Calculated properties

formula  system  functional  remark  result
bare Ru(0001)  reaction HfCpCl3 → Hf(C5H5)Cl2* + Cl* (HfCpCl3 = trichloro(cyclopentadienyl)hafnium) at a full inhibitor layer of (dimethylamino)trimethylsilane (bound by SiMe3(NMe2) → SiC5H14N* + ½ H2; 1.9 per nm²), 1.57 nm² cell  optB88-vdW//r²SCAN+rVV10  not checked against measurements; the inhibitors move aside, over an unknown barrier  reaction energy before product desorption, relative to the separated reactants -1.11 eV
CH3N(ads) → CH3(ads) + N(ads) on Si-terminated RhSi(011) (MnP type, axes b < a < c)  -  rev-vdW-DF2  not checked against measurements  ΔE_rxn (species adsorbed separately) -0.02 eV
the reaction Hf(NH2)Br* → Hf(NH)Br* + H* on Hf/N-terminated HfN(100)  -  RPBE//rev-vdW-DF2  this method puts whole depositions too far uphill; the program warned about an electronic state  ΔE_rxn (species adsorbed separately) -0.44 eV
H2O_ads + Br_ads → HBr_ads + OH_ads on Mo2N(001) (β phase, Mo/N-terminated)  -  rev-vdW-DF2  not checked against measurements  ΔE_rxn (species adsorbed separately) 1.55 eV
surface dissociation step N2H4(ad) → 2 NH2(ad) on rhodium(211)  -  RPBE//rev-vdW-DF2  not checked against measurements  ΔE_rxn (species adsorbed separately) -2.12 eV
CH2NH2* dissociation into CH2* and NH2* on the Al/Ni-terminated NiAl(110) surface  -  RPBE//rev-vdW-DF2  not checked against measurements  ΔE_rxn (species adsorbed separately) 0.28 eV
Mo native oxide, modeled as a-MoO3 with 4.1 OH/nm²  reaction RuO4 → RuO4 (which only trades O with the surface, and is left with no bond to it), 1.46 nm² cell  r²SCAN+rVV10  not checked against measurements; a product has no bond to the surface, and might desorb; one patch of a glass that a learned potential made  reaction energy before product desorption, relative to the separated reactants -0.59 eV
otherwise clean (110)-oriented In0.5Ga0.5P surface  reaction CH3* + H* → CH4(g) (recombinative desorption) at two bonded surface atoms (Ga-CH3 and P-H), 1.36 nm² cell  rev-vdW-DF2//r²SCAN+rVV10  not checked against measurements; one random arrangement of the alloy  reaction energy including product desorption -0.01 eV; reaction energy, final state = products on the surface before desorption -0.15 eV; desorption energy of the gaseous product 0.14 eV
bare Pt(111) surface  reaction EtOH → C2H5O* + H* (by C-H scission; EtOH = ethanol), 1.07 nm² cell  optB88-vdW//r²SCAN+rVV10  not checked against measurements; its electronic state is in doubt  reaction energy from the separated reactants to the adsorbed products, with the surface annealed -0.92 eV
the reaction SiH2Cl2* → SiH2Cl* + Cl* on Ni/Si-terminated NiSi(111)  -  RPBE//rev-vdW-DF2  not checked against measurements  ΔE_rxn (species adsorbed separately) -1.21 eV
hydrogenated amorphous silicon carbonitride (SiCN:H) with 39% H (modelled as Si36N22C28H54)  reaction Si-C + H2S → Si-SH + H-C of one molecule with one Si-C bond, lowest found in a search over such bonds  rev-vdW-DF2 on r²SCAN+rVV10 geometries  the same calculation in r2SCAN+rVV10 missed its lab check on reaction energies; the glass is a bond-switching model  E(product) − E(empty glass) − E(free molecule) -1.59 eV
surface reaction cyclo[CH(SiI)CHCHCHCH](ads) → cyclo[CH(Si)CHCHCHCH](ads) + I(ads) on IrSi(011) (Si termination, b < a < c setting)  -  RPBE//rev-vdW-DF2  not checked against measurements  ΔE_rxn (species adsorbed separately) -0.24 eV
SiFI2* dissociation to SiFI* + I* over the hexagonal MoSi2(10-11) surface with Si termination  -  rev-vdW-DF2  not checked against measurements; an adsorbate has partly split; the surface itself rearranges  ΔE_rxn (species adsorbed separately) -0.79 eV
dissociation step *CH2CH(CH2)O → *CH2CHO + *CH2 on the (110) facet of Mo  -  RPBE//rev-vdW-DF2  not checked against measurements  ΔE_rxn (species adsorbed separately) -0.45 eV
clean C54-TiSi2(001) surface  reaction Hacac → acac* + H* (by O-H scission; Hacac = acetylacetone (enol)), 1.57 nm² cell  rev-vdW-DF2//r²SCAN+rVV10  not checked against measurements; other bonds change too; the slab has a lower form  reaction energy from the separated reactants to the adsorbed products, with the surface annealed -2.87 eV
phosphosilicate glass with one P to eight Si (modelled as Si32P4O74)  reaction P=O + NH3 → P(NH2)-OH of one molecule with one P=O bond, lowest found in a search over such bonds  r²SCAN on r²SCAN+rVV10 geometries  the same calculation in r2SCAN+rVV10 missed its lab check on reaction energies; the glass is a bond-switching model  E(product) − E(empty glass) − E(free molecule) 0.26 eV